Relaxed structures from a DFT study of Al(C2H5)3 adsorbed on Al/Ir-terminated IrAl(110) precovered with 2.9 CH2CHCH2 per nm²

They can include metastable forms and reference structures, such as a clean host or a free molecule. Learned potentials proposed many of the starting structures, and made any amorphous part.

A slab (Al33C15H30Ir32), relaxed in rev-vdW-DF2 with the first 32 atoms held:
110
Lattice="10.4141 0 0 -3.4714 9.8185 0 0 0 25" pbc="T T F"
Ir 0.868 1.227 6
Al 3.471 1.227 6
Ir 6.075 1.227 6
Al 8.678 1.227 6
Al 0 3.682 6
Ir 2.603 3.682 6
Al 5.207 3.682 6
Ir 7.81 3.682 6
Ir -0.868 6.136 6
Al 1.736 6.136 6
Ir 4.339 6.136 6
Al 6.943 6.136 6
Al -1.736 8.591 6
Ir 0.868 8.591 6
Al 3.471 8.591 6
Ir 6.075 8.591 6
Al 0 0 8.126
Ir 2.603 0 8.126
Al 5.207 0 8.126
Ir 7.81 0 8.126
Ir -0.868 2.455 8.126
Al 1.736 2.455 8.126
Ir 4.339 2.455 8.126
Al 6.943 2.455 8.126
Al -1.736 4.909 8.126
Ir 0.868 4.909 8.126
Al 3.471 4.909 8.126
Ir 6.075 4.909 8.126
Ir -2.603 7.364 8.126
Al 0 7.364 8.126
Ir 2.603 7.364 8.126
Al 5.207 7.364 8.126
Ir 0.858 1.232 10.225
Ir 6.065 1.225 10.225
Ir 2.65 3.658 10.225
Ir 7.821 3.679 10.222
Al 1.739 6.139 10.242
Ir 4.365 6.11 10.206
Ir -0.899 6.171 10.225
Ir 0.836 8.606 10.209
Ir 6.083 8.577 10.227
Al 3.476 1.229 10.29
Al 8.681 1.231 10.285
Al 0.016 3.693 10.286
Al 5.212 3.673 10.312
Al 6.947 6.139 10.29
Al -1.741 8.587 10.313
Al 3.457 8.569 10.284
Ir 0.908 4.952 12.269
Ir 2.58 7.308 12.28
Ir 2.631 0.058 12.403
Ir 7.848 0.05 12.388
Al 1.701 2.51 12.376
Al 6.897 2.484 12.36
Al -1.659 4.882 12.364
Ir 6.149 4.935 12.397
Al 5.125 7.395 12.374
Al 1.811 9.74 12.387
Al -3.399 9.781 12.361
Ir 4.332 2.405 12.487
Ir 9.544 2.406 12.469
Al 3.491 4.913 12.482
Ir 7.776 7.326 12.492
Al 0.014 7.372 12.488
C 3.076 0.36 14.509
C 8.21 0.434 14.491
C 4.174 1.366 14.523
C 9.346 1.4 14.502
C 6.157 5.538 14.488
C 6.831 6.869 14.515
C 3.921 2.766 14.616
C 9.133 2.815 14.599
C -2.164 6.992 14.611
H -0.092 1.009 14.822
H 8.122 3.165 14.834
H 5.158 1.005 14.855
H 2.902 3.084 14.867
H -0.478 3.471 14.948
H 5.147 5.596 14.918
H -1.587 6.089 14.853
H 6.232 7.715 14.876
H 2.181 0.744 15.024
H 7.317 0.875 14.964
H 4.691 3.406 15.047
H -0.084 9.24 14.987
H 4.975 9.324 15.025
H 6.737 4.792 15.05
H -1.752 7.896 15.063
H 1.043 4.777 15.585
H -3.154 9.437 16.412
H 6.558 2.747 16.483
H 1.713 2.553 16.662
C 1.299 4.698 16.657
H 2.347 5.035 16.744
H 8.204 4.691 16.959
C 1.085 3.28 17.211
H 0.678 5.44 17.186
Al -0.766 2.582 17.343
H 8.453 0.294 17.38
C 6.72 3.178 17.487
C -3.337 9.518 17.497
C 8.115 3.811 17.622
H 5.903 3.899 17.658
C 9.399 0.67 17.809
H 1.084 0.03 17.947
H 6.884 8.494 17.859
H 6.58 2.352 18.202
H 1.476 3.231 18.249
H 8.226 4.227 18.643
H 9.218 0.673 18.904

A slab (Al33C15H30Ir32), relaxed in rev-vdW-DF2 with the first 32 atoms held:
110
Lattice="10.4141 0 0 -3.4714 9.8185 0 0 0 25" pbc="T T F"
Ir 0.868 1.227 6
Al 3.471 1.227 6
Ir 6.075 1.227 6
Al 8.678 1.227 6
Al 0 3.682 6
Ir 2.603 3.682 6
Al 5.207 3.682 6
Ir 7.81 3.682 6
Ir -0.868 6.136 6
Al 1.736 6.136 6
Ir 4.339 6.136 6
Al 6.943 6.136 6
Al -1.736 8.591 6
Ir 0.868 8.591 6
Al 3.471 8.591 6
Ir 6.075 8.591 6
Al 0 0 8.126
Ir 2.603 0 8.126
Al 5.207 0 8.126
Ir 7.81 0 8.126
Ir -0.868 2.455 8.126
Al 1.736 2.455 8.126
Ir 4.339 2.455 8.126
Al 6.943 2.455 8.126
Al -1.736 4.909 8.126
Ir 0.868 4.909 8.126
Al 3.471 4.909 8.126
Ir 6.075 4.909 8.126
Ir -2.603 7.364 8.126
Al 0 7.364 8.126
Ir 2.603 7.364 8.126
Al 5.207 7.364 8.126
Ir 0.883 1.208 10.219
Ir 6.036 1.24 10.207
Ir 2.581 3.701 10.228
Ir 7.803 3.687 10.215
Ir -0.846 6.134 10.225
Ir 4.363 6.12 10.235
Ir 0.848 8.618 10.228
Ir 6.103 8.554 10.207
Al 3.47 1.234 10.3
Al 8.663 1.204 10.257
Al -0.004 3.68 10.274
Al 5.208 3.69 10.281
Al 6.939 6.133 10.306
Al 1.749 6.155 10.318
Al -1.725 8.594 10.282
Al 3.471 8.586 10.262
Al 1.791 2.433 12.341
Ir 9.521 2.472 12.345
Al 8.618 4.936 12.349
Ir 4.333 9.787 12.261
Al 10.344 0.031 12.377
Al 6.98 2.394 12.392
Ir 4.394 2.516 12.38
Ir 0.815 4.822 12.449
Al 3.413 5.011 12.393
Al 0.096 7.349 12.37
Ir -2.552 7.424 12.379
Ir 2.657 7.455 12.377
Ir 2.577 0.011 12.477
Al 5.2 0.025 12.507
Ir 6.043 4.881 12.457
Al 5.231 7.374 12.55
C -0.387 2.616 14.443
C 4.367 3.201 14.445
C 0.584 3.743 14.481
C 5.13 4.482 14.487
C 0.109 5.085 14.5
C -1.998 7.728 14.453
C -1.779 9.188 14.509
C 6.556 4.475 14.559
C -0.484 9.754 14.648
H 5.571 0.783 14.746
H -0.971 5.199 14.68
H 7.039 3.514 14.785
H -1.083 7.215 14.78
H 5.775 7.457 14.846
H -2.648 9.792 14.797
H 0.036 1.704 14.879
H 3.361 3.336 14.863
H 1.563 3.548 14.93
H 4.612 5.365 14.873
H 0.328 9.086 14.948
H 3.08 0.95 15.04
H 4.877 2.422 15.026
H 9.11 2.856 15.002
H 7.049 5.332 15.025
H 0.708 5.849 14.989
H 7.265 0.904 15.115
H 7.582 7.397 15.083
Al 3.183 8.196 15.056
C 6.343 0.366 15.418
C 5.082 7.75 15.661
H 9.236 0.01 15.88
H 2.543 5.132 15.949
H 0.933 7.277 16.209
H 5.029 6.854 16.306
C 2.018 7.225 16.408
C 5.72 8.893 16.463
C 2.431 5.804 16.815
H 6.744 8.666 16.811
C 5.958 0.734 16.861
H 5.915 1.827 17.025
H 4.969 0.329 17.128
H 3.408 5.809 17.324
H 2.152 7.885 17.287
H 5.126 9.12 17.362
H 1.716 5.322 17.504
H 6.672 0.332 17.595

A slab (Al33C15H30Ir32), relaxed in rev-vdW-DF2 with the first 32 atoms held:
110
Lattice="10.4141 0 0 -3.4714 9.8185 0 0 0 25" pbc="T T F"
Ir 0.868 1.227 6
Al 3.471 1.227 6
Ir 6.075 1.227 6
Al 8.678 1.227 6
Al 0 3.682 6
Ir 2.603 3.682 6
Al 5.207 3.682 6
Ir 7.81 3.682 6
Ir -0.868 6.136 6
Al 1.736 6.136 6
Ir 4.339 6.136 6
Al 6.943 6.136 6
Al -1.736 8.591 6
Ir 0.868 8.591 6
Al 3.471 8.591 6
Ir 6.075 8.591 6
Al 0 0 8.126
Ir 2.603 0 8.126
Al 5.207 0 8.126
Ir 7.81 0 8.126
Ir -0.868 2.455 8.126
Al 1.736 2.455 8.126
Ir 4.339 2.455 8.126
Al 6.943 2.455 8.126
Al -1.736 4.909 8.126
Ir 0.868 4.909 8.126
Al 3.471 4.909 8.126
Ir 6.075 4.909 8.126
Ir -2.603 7.364 8.126
Al 0 7.364 8.126
Ir 2.603 7.364 8.126
Al 5.207 7.364 8.126
Ir 0.917 1.211 10.236
Ir 6.12 1.204 10.215
Ir 2.561 3.692 10.237
Ir -0.876 6.136 10.21
Ir 4.351 6.119 10.222
Ir 0.87 8.603 10.21
Ir 6.081 8.586 10.219
Al 3.476 1.25 10.275
Al 8.686 1.224 10.255
Al 0.001 3.675 10.277
Al 5.208 3.685 10.294
Ir 7.761 3.709 10.254
Al 1.731 6.13 10.277
Al 6.933 6.113 10.33
Al -1.725 8.594 10.266
Al 3.487 8.586 10.27
Ir 9.54 2.426 12.247
Al 5.204 0.036 12.344
Al 10.397 0.029 12.337
Ir 4.343 2.47 12.275
Al 3.464 4.89 12.335
Al 0.075 7.343 12.321
Al 5.288 7.302 12.328
Al 6.938 2.391 12.444
Al -1.719 4.937 12.357
Ir 0.841 4.917 12.417
Ir -2.534 7.435 12.395
Ir 2.68 7.376 12.362
Ir -0.815 9.786 12.428
Ir 4.324 9.768 12.448
Ir 6.145 4.817 12.672
Al 1.758 2.409 12.769
H 4.019 5.476 14.312
C 1.436 4.371 14.53
C 0.265 5.19 14.52
C 2.798 7.895 14.465
C -2.236 8.006 14.464
C 3.443 9.243 14.49
C -1.754 9.411 14.454
C 4.866 9.365 14.532
H 8.847 2.614 14.646
C 5.021 5.104 14.591
C -0.367 9.715 14.582
H 1.001 0.371 14.747
C 1.443 2.898 14.749
H 5.421 8.439 14.724
H -0.665 4.709 14.847
H 2.351 4.895 14.816
H 6.319 0.256 14.891
H 0.362 6.218 14.881
H -1.476 7.351 14.911
H 0.288 8.902 14.908
H 8.778 0.424 15.004
H 3.401 0.877 14.956
H 4.347 3.078 14.963
Al 7.225 4.587 14.961
H 3.423 7.166 15.004
H 1.819 7.906 14.961
H 7.252 7.894 15.035
H 7.277 2.044 15.149
H 0.47 2.535 15.107
H 5.383 5.976 15.163
H 2.23 2.582 15.448
C 8.047 2.8 15.4
C 4.762 3.917 15.546
H 5.652 3.51 16.068
H 4.063 4.211 16.347
C 7.455 5.696 16.629
H -2.011 6.255 16.558
H 6.108 7.456 16.625
C 8.572 2.543 16.817
H 8.99 1.528 16.936
H -1.046 3.253 17.092
C 6.381 6.596 17.257
H 7.676 4.896 17.359
H 5.451 6.041 17.459
H 7.774 2.646 17.572
H 6.715 7.016 18.221

A slab (Al33C15H30Ir32), relaxed in rev-vdW-DF2 with the first 32 atoms held:
110
Lattice="10.4141 0 0 -3.4714 9.8185 0 0 0 25" pbc="T T F"
Ir 0.868 1.227 6
Al 3.471 1.227 6
Ir 6.075 1.227 6
Al 8.678 1.227 6
Al 0 3.682 6
Ir 2.603 3.682 6
Al 5.207 3.682 6
Ir 7.81 3.682 6
Ir -0.868 6.136 6
Al 1.736 6.136 6
Ir 4.339 6.136 6
Al 6.943 6.136 6
Al -1.736 8.591 6
Ir 0.868 8.591 6
Al 3.471 8.591 6
Ir 6.075 8.591 6
Al 0 0 8.126
Ir 2.603 0 8.126
Al 5.207 0 8.126
Ir 7.81 0 8.126
Ir -0.868 2.455 8.126
Al 1.736 2.455 8.126
Ir 4.339 2.455 8.126
Al 6.943 2.455 8.126
Al -1.736 4.909 8.126
Ir 0.868 4.909 8.126
Al 3.471 4.909 8.126
Ir 6.075 4.909 8.126
Ir -2.603 7.364 8.126
Al 0 7.364 8.126
Ir 2.603 7.364 8.126
Al 5.207 7.364 8.126
Ir 6.077 1.232 10.232
Ir 0.846 1.252 10.216
Ir 7.824 3.636 10.229
Ir 2.622 3.702 10.224
Ir -0.898 6.149 10.222
Ir 4.33 6.142 10.216
Ir 0.878 8.6 10.23
Ir 6.106 8.552 10.227
Al 3.465 1.221 10.318
Al 8.699 1.227 10.288
Al 0.023 3.717 10.284
Al 5.197 3.652 10.296
Al 6.942 6.091 10.265
Al 1.74 6.154 10.283
Al -1.731 8.584 10.286
Al 3.489 8.603 10.267
Al 1.817 2.524 12.295
Al 8.647 4.783 12.319
Al 6.939 9.706 12.326
Al 5.188 0.011 12.397
Ir 7.824 0.017 12.355
Ir -0.754 2.456 12.429
Ir 6.014 4.814 12.37
Ir 0.912 5.018 12.359
Ir 7.85 7.216 12.439
Al 5.287 7.253 12.351
Al 0.089 7.434 12.377
Ir 2.704 7.418 12.419
Ir -0.924 9.749 12.359
Ir 4.331 2.373 12.52
Al 6.975 2.42 12.486
Al 3.462 4.892 12.465
C 0.646 1.972 14.145
C 1.233 0.581 14.151
C -0.124 5.952 14.187
C -1.63 6.064 14.177
H 1.386 2.766 14.369
H 8.289 5.1 14.401
C 3.943 7.913 14.364
C 4.485 9.279 14.44
H 0.294 6.92 14.531
H 4.677 7.108 14.527
H -3.038 9.687 14.453
C -0.667 2.366 14.581
C -2.42 7.196 14.602
C 2.579 7.561 14.586
C 4.044 2.135 14.669
Al 5.596 4.338 14.787
H 5.504 9.271 14.85
H 1.989 0.467 14.941
H 2.977 2.25 14.881
H 0.217 5.224 14.941
H 0.559 9.796 14.899
H 7.339 0.136 15.045
H 9.097 1.604 15.008
H 2.379 6.564 14.973
H -1.865 8.046 15.008
H 1.934 8.335 15.004
H -0.741 3.329 15.087
H 7.06 6.986 15.136
H 5.603 0.729 15.271
H 7.164 2.371 15.277
H 4.433 2.938 15.332
C 4.515 0.856 15.354
H 2.395 4.589 15.594
C 6.943 3.288 15.855
H 7.904 3.828 15.885
C 4.424 5.198 16.23
H 4.373 6.292 16.159
H 4.272 0.86 16.433
C 3.01 4.655 16.51
H 3.044 3.639 16.935
H 5.04 5.019 17.129
H 2.458 5.284 17.23
C 6.575 2.911 17.298
H 5.553 2.509 17.389
H 7.257 2.149 17.714
H 6.63 3.785 17.964

A slab (Al33C15H30Ir32), relaxed in rev-vdW-DF2 with the first 32 atoms held:
110
Lattice="10.4141 0 0 -3.4714 9.8185 0 0 0 25" pbc="T T F"
Ir 0.868 1.227 6
Al 3.471 1.227 6
Ir 6.075 1.227 6
Al 8.678 1.227 6
Al 0 3.682 6
Ir 2.603 3.682 6
Al 5.207 3.682 6
Ir 7.81 3.682 6
Ir -0.868 6.136 6
Al 1.736 6.136 6
Ir 4.339 6.136 6
Al 6.943 6.136 6
Al -1.736 8.591 6
Ir 0.868 8.591 6
Al 3.471 8.591 6
Ir 6.075 8.591 6
Al 0 0 8.126
Ir 2.603 0 8.126
Al 5.207 0 8.126
Ir 7.81 0 8.126
Ir -0.868 2.455 8.126
Al 1.736 2.455 8.126
Ir 4.339 2.455 8.126
Al 6.943 2.455 8.126
Al -1.736 4.909 8.126
Ir 0.868 4.909 8.126
Al 3.471 4.909 8.126
Ir 6.075 4.909 8.126
Ir -2.603 7.364 8.126
Al 0 7.364 8.126
Ir 2.603 7.364 8.126
Al 5.207 7.364 8.126
Ir 0.858 1.231 10.224
Ir 6.064 1.227 10.226
Ir 2.649 3.657 10.224
Ir 7.821 3.681 10.224
Al 1.739 6.139 10.242
Ir 4.366 6.109 10.207
Ir -0.901 6.17 10.226
Ir 0.837 8.605 10.209
Ir 6.081 8.579 10.226
Al 3.476 1.227 10.29
Al 8.681 1.233 10.288
Al 0.015 3.694 10.287
Al 5.212 3.672 10.312
Al 6.947 6.137 10.289
Al -1.741 8.587 10.311
Al 3.458 8.571 10.283
Ir 0.911 4.953 12.268
Ir 2.584 7.31 12.279
Ir 2.628 0.054 12.401
Ir 7.854 0.052 12.393
Al 1.699 2.507 12.376
Al 6.904 2.485 12.365
Al -1.656 4.879 12.377
Ir 6.149 4.929 12.4
Al 5.128 7.402 12.362
Al 1.813 9.74 12.386
Al -3.4 9.788 12.367
Ir 4.33 2.396 12.484
Ir 9.549 2.417 12.475
Al 3.488 4.908 12.468
Ir 7.779 7.323 12.489
Al 0.016 7.369 12.486
C 3.094 0.331 14.506
C 8.17 0.484 14.498
C 4.177 1.354 14.52
C 9.339 1.406 14.516
C 6.153 5.545 14.489
C 6.797 6.893 14.489
C 3.893 2.75 14.605
C 9.192 2.822 14.616
C -2.203 7.044 14.619
H -0.117 0.974 14.838
H 6.171 7.736 14.812
H 5.164 1.014 14.862
H 7.286 0.967 14.946
H 2.867 3.046 14.861
H 8.197 3.202 14.88
H 5.115 5.58 14.869
H -1.618 6.158 14.898
H 2.197 0.695 15.034
H -0.4 3.415 15.023
H 4.651 3.404 15.036
H -0.045 9.211 14.972
H 6.738 4.816 15.071
H -1.821 7.967 15.059
H 4.887 9.373 15.05
H 3.517 7.514 15.353
H 2.006 5.559 15.849
H 1.14 7.079 16.069
C 3.316 7.232 16.408
C 1.977 6.475 16.462
H 6.718 8.963 16.546
H 6.264 3.289 16.74
H 3.225 8.199 16.941
H 3.829 3.878 17.236
Al 4.867 6.254 17.175
H 7.387 6.68 17.449
H 1.711 6.175 17.489
C 6.617 8.711 17.614
C 5.909 3.485 17.766
C 4.655 4.375 17.774
C 6.486 7.196 17.831
H 5.733 9.257 17.98
H -2.917 9.137 18.124
H 5.735 2.5 18.232
H 6.749 3.954 18.304
H 4.288 4.462 18.818
H 6.498 6.984 18.92

A slab (Al33C15H30Ir32), relaxed in rev-vdW-DF2 with the first 32 atoms held:
110
Lattice="10.4141 0 0 -3.4714 9.8185 0 0 0 25" pbc="T T F"
Ir 0.868 1.227 6
Al 3.471 1.227 6
Ir 6.075 1.227 6
Al 8.678 1.227 6
Al 0 3.682 6
Ir 2.603 3.682 6
Al 5.207 3.682 6
Ir 7.81 3.682 6
Ir -0.868 6.136 6
Al 1.736 6.136 6
Ir 4.339 6.136 6
Al 6.943 6.136 6
Al -1.736 8.591 6
Ir 0.868 8.591 6
Al 3.471 8.591 6
Ir 6.075 8.591 6
Al 0 0 8.126
Ir 2.603 0 8.126
Al 5.207 0 8.126
Ir 7.81 0 8.126
Ir -0.868 2.455 8.126
Al 1.736 2.455 8.126
Ir 4.339 2.455 8.126
Al 6.943 2.455 8.126
Al -1.736 4.909 8.126
Ir 0.868 4.909 8.126
Al 3.471 4.909 8.126
Ir 6.075 4.909 8.126
Ir -2.603 7.364 8.126
Al 0 7.364 8.126
Ir 2.603 7.364 8.126
Al 5.207 7.364 8.126
Ir 0.884 1.21 10.228
Ir 6.078 1.228 10.222
Ir 2.591 3.695 10.209
Ir 7.806 3.696 10.23
Ir -0.864 6.12 10.243
Ir 4.358 6.139 10.217
Ir 0.861 8.588 10.226
Ir 6.072 8.595 10.235
Al 3.473 1.215 10.266
Al 8.679 1.233 10.274
Al 0.002 3.692 10.286
Al 5.213 3.681 10.301
Al 1.74 6.14 10.267
Al 6.945 6.129 10.322
Al -1.737 8.572 10.294
Al 3.489 8.6 10.284
Al 1.692 2.468 12.328
Al 3.533 4.848 12.317
Ir 2.633 0.014 12.439
Ir 7.865 0.046 12.446
Ir 4.306 2.338 12.377
Ir 9.533 2.445 12.367
Al 6.897 2.483 12.378
Ir 0.947 4.931 12.437
Ir 2.603 7.35 12.357
Al -0.037 7.369 12.367
Al 5.213 7.364 12.418
Al -3.419 9.739 12.378
Al 1.806 9.78 12.368
Al -1.725 4.885 12.464
Ir 6.056 4.861 12.486
Ir 7.8 7.312 12.454
C 3.519 2.156 14.415
C 8.873 0.628 14.455
C 2.68 0.912 14.467
C 9.425 1.997 14.476
C 2.007 5.504 14.457
C 2.532 6.885 14.468
C -0.136 9.461 14.486
C 7.485 0.319 14.583
C 5.63 4.843 14.619
C 0.62 5.209 14.562
H 0.948 9.467 14.678
H 6.109 9.654 14.705
H 2.932 3.008 14.788
H 4.561 4.646 14.787
H 2.707 4.722 14.77
H -0.036 6.038 14.827
H 6.817 1.131 14.879
H 3.523 6.937 14.937
Al 7.504 6.951 14.919
H 1.7 0.976 14.956
H 0 2.027 14.953
H 8.766 2.707 14.986
H 0.327 4.259 15.014
H 1.85 7.57 14.993
H -0.635 8.621 14.972
H 3.732 9.177 15.017
H 4.396 2.06 15.073
H 6.168 2.813 15.108
H 5.728 5.847 15.082
H 7.477 3.968 15.392
C 6.393 3.828 15.457
H 5.258 8.121 15.581
H -1.279 5.104 16.107
C 6.176 7.893 16.145
C -1.845 6.008 16.36
H 6.595 8.879 16.425
H 6.114 3.885 16.526
H -0.037 7.24 16.667
H 7.751 5.654 17.009
C -0.967 6.963 17.19
H 5.365 6.166 17.256
C 5.76 7.179 17.442
H -1.491 7.904 17.43
H 4.968 7.737 17.97
H 6.599 7.074 18.145
H -0.663 6.514 18.151

A slab (Al32C9H15Ir32), relaxed in rev-vdW-DF2 with the first 32 atoms held:
88
Lattice="10.4141 0 0 -3.4714 9.8185 0 0 0 25" pbc="T T F"
Ir 0.868 1.227 6
Al 3.471 1.227 6
Ir 6.075 1.227 6
Al 8.678 1.227 6
Al 0 3.682 6
Ir 2.603 3.682 6
Al 5.207 3.682 6
Ir 7.81 3.682 6
Ir -0.868 6.136 6
Al 1.736 6.136 6
Ir 4.339 6.136 6
Al 6.943 6.136 6
Al -1.736 8.591 6
Ir 0.868 8.591 6
Al 3.471 8.591 6
Ir 6.075 8.591 6
Al 0 0 8.126
Ir 2.603 0 8.126
Al 5.207 0 8.126
Ir 7.81 0 8.126
Ir -0.868 2.455 8.126
Al 1.736 2.455 8.126
Ir 4.339 2.455 8.126
Al 6.943 2.455 8.126
Al -1.736 4.909 8.126
Ir 0.868 4.909 8.126
Al 3.471 4.909 8.126
Ir 6.075 4.909 8.126
Ir -2.603 7.364 8.126
Al 0 7.364 8.126
Ir 2.603 7.364 8.126
Al 5.207 7.364 8.126
Ir 0.873 1.213 10.227
Ir 6.037 1.246 10.208
Ir 2.587 3.69 10.224
Ir 7.807 3.685 10.225
Ir -0.857 6.137 10.223
Ir 4.381 6.107 10.224
Ir 0.834 8.627 10.227
Al 3.473 8.595 10.241
Ir 6.099 8.563 10.207
Al 3.463 1.224 10.31
Al 8.66 1.208 10.285
Al 0 3.687 10.287
Al 5.214 3.682 10.29
Al 6.939 6.13 10.311
Al 1.748 6.152 10.287
Al -1.732 8.595 10.289
Al 1.797 2.426 12.349
Ir 2.635 7.422 12.272
Ir 4.311 9.764 12.28
Al 10.322 0.043 12.373
Al 6.995 2.371 12.393
Ir -0.852 2.52 12.393
Ir 4.381 2.496 12.4
Al 8.629 4.947 12.359
Al 3.433 4.988 12.364
Al 0.069 7.338 12.368
Ir -2.547 7.397 12.396
Al 5.213 0.017 12.502
Ir 0.866 4.869 12.471
Ir 6.044 4.869 12.487
Al 5.22 7.373 12.492
Ir -0.914 9.791 12.496
C -0.411 2.856 14.492
C 4.53 3.008 14.504
C 0.701 3.85 14.501
C 5.113 4.379 14.525
C -2.467 7.94 14.497
C -1.86 9.302 14.517
C 6.522 4.586 14.61
C 0.46 5.254 14.6
C -0.45 9.501 14.623
H 1.679 3.485 14.842
H 0.961 0.3 14.854
H 7.132 3.71 14.863
H 4.457 5.195 14.857
H -0.558 5.567 14.86
H 0.171 8.633 14.877
H -0.138 1.925 15.006
H 5.199 2.284 14.995
H 3.553 2.974 15.005
H 9.111 3.264 14.992
H 6.89 5.517 15.044
H 1.238 5.898 15.018
H -1.829 7.22 15.032
H 6.947 7.939 14.954
H 3.387 0.615 15.058
